Calculated properties

Q: What does DFT (r2SCAN) give for tin in the (001) face of silicon at −1 percent strain with the chlorine chemical potential set to Δμ = −0.27 eV?
A: The surface energy is 0.670 J/m², the clearing potential is -0.983 eV, the distance to a phase boundary is 0.71 eV and the segregation energy is -0.141 eV.